Task: estimate the GGA-PBEsol result for Pb5Zr3Ti2O15 (space group Cm).
Answer: lattice parameter a 17.23 Å, b-axis length 5.741 Å, lattice parameter c 7.148 Å and interaxial angle β in the conventional cell 105.8 deg